Simulation summary

alpha-quartz SiO2, Va_Si defect, lowest-energy configuration for each charge state by r2SCAN (remark: depends on the cell's size; not checked against measurements) -> lowest principal value of the elastic dipole (positive if it expands the crystal) (charge 0) -21.3 eV, middle principal value of the elastic dipole (positive if it expands the crystal) (charge 0) 2.4 eV, highest principal value of the elastic dipole (positive if it expands the crystal) (charge 0) 11.6 eV
ordered Hf0.5Zr0.5O2 [Pc, monoclinic], (H_i + H_i) complex, ordered alloy, lowest-energy configuration for each charge state by r2SCAN (remark: not checked against measurements) -> lowest principal value of the elastic dipole (positive if it expands the crystal) (charge 0) 6.1 eV, middle principal value of the elastic dipole (positive if it expands the crystal) (charge 0) 6.5 eV, highest principal value of the elastic dipole (positive if it expands the crystal) (charge 0) 9.2 eV
TiN, (Va_Ti + Cu_Ti) complex, minimum-energy geometry along the jump path by RPBE (remark: a rival form or path lies close; not checked against measurements) -> lowest principal value of the elastic dipole (positive if it expands the crystal) -6.3 eV, middle principal value of the elastic dipole (positive if it expands the crystal) -2.7 eV, highest principal value of the elastic dipole (positive if it expands the crystal) -2.7 eV
monoclinic HfO2 [P21/c], C on O's site next to Ti on Hf's site, in its lowest form at each charge by HSE06 (remark: not checked against measurements) -> lowest principal value of the elastic dipole (positive if it expands the crystal) (charge +4, Fermi level at the valence band top) -2.6 eV, middle principal value of the elastic dipole (positive if it expands the crystal) (charge +4, Fermi level at the valence band top) 5.3 eV, highest principal value of the elastic dipole (positive if it expands the crystal) (charge +4, Fermi level at the valence band top) 12.2 eV